We ran r²SCAN on the 193Ir nuclear gamma resonance (NGR) spectrum of ZnIrZr2 [Amm2] and found that its quadrupole splitting (Ir) is 3.86 mm/s, its field gradient Vzz (Ir) is 24.1 ×10²¹ V/m² and its field gradient's asymmetry (Ir) is 0.48.
We ran r²SCAN+SOC on free holes in InZn4As3 [R-3m] (remark: The undoped crystal's own electrons and holes change the coefficient by 10 μV/K or more up to 10²¹ per cm³ at 300 K, up to 10²¹ at 600 K and up to 10²¹ at 900 K, and the second set's often at heavier doping and lower temperature too. Those values, of which some even have their sign reversed, hang on the overlap, and on giving electrons and holes the same relaxation time. r2SCAN can close a real gap. HSE06 gives these bands no gap) and found that its Seebeck coefficient at 600 K (doping 1e+21 per cm³) is 1 μV/K.
We ran GW (G0W0@r²SCAN) on Ruddlesden–Popper TiLaNaO4 and found that its calculated band gap is 4.56 eV.
We ran r²SCAN on Pt2RuLa6 [P21/c] and found that its field gradient Vzz (Pt) is -20.1 ×10²¹ V/m² and its field gradient's asymmetry (Pt) is 0.14.